| Formula | Space group | Case | Theory | Remark | M_tot per cell [μB] | Largest atomic spin magnetic moment [μB] |
|---|---|---|---|---|---|---|
| Fr2Ag2HfSe4 | C2 | Hg substituting for Ag (site 1 of 2), 1 in 8 | optPBE-vdW | doubtful: the moment doesn't fit the electron count, so bands are partly filled on this k-mesh | 0.740 | 0.167 |
| rhombohedral Y2MgSiO6 | R-3, rhombohedral | neutral V_Mg defect, 40 atoms per supercell | DFT-r2SCAN | - | 2 | 0.217 |
| tetragonal Al5AsSb4 | I-4, tetragonal | neutral V_Al defect (next to 4 Sb), 40 atoms per supercell | MGGAC | doubtful: the moment doesn't fit the electron count, so bands are partly filled on this k-mesh | 0.745 | 0.076 |
| orthorhombic Rb2GeClBr3 | Immm, orthorhombic | neutral V_Cl defect, 35 atoms per supercell | DFT-PBEsol | doubtful | 0.333 | 0.025 |